At the MACE-MPA-0 (machine-learned potential) level, ZnLaPt in P4/nmm shows a bulk modulus K of 75 GPa.

At the PBEsol level, Ta5Pt in Cmmm, No. 65 shows a bulk modulus K of 229 GPa.